crystal; symmetry; theory; remark; total magnetic moment per atom [μB/atom]
orthorhombic cesium rhodium iridium fluoride Cs₁₂RhIr₃F₂₈; Immm, #71; r2SCAN; the magnetic order is undecided; 0.09